Computed values

crystal	space group	functional	ΔEf [eV per atom]
Sr2Cd3O5	R3m	HSE06 hybrid DFT	-1.68
Mg(ClO2)2	C2	r2SCAN meta-GGA	-0.57
C15 YFe2	-	DFT (PBE)	-0.07
La4Si3	C2/c	r2SCAN meta-GGA	-0.61
Ge(NH2)2	P21	r2SCAN+rVV10	-0.23
MgIr	Pm-3m	r2SCAN meta-GGA	-0.29
CaCuH	R-3m	r2SCAN meta-GGA	-0.28
Cs2SeBr6	Fm-3m	r2SCAN+rVV10	-1.11
ordered Zr0.5Ti0.5N	Fd-3m	r2SCAN meta-GGA	-1.89
K2Pt2B	Fd-3m	DFT (PBEsol)	0.10
Pd3Be	P4/mmm	r2SCAN meta-GGA	-0.39
Cs3SbTe4	I-43m	r2SCAN+rVV10	-0.84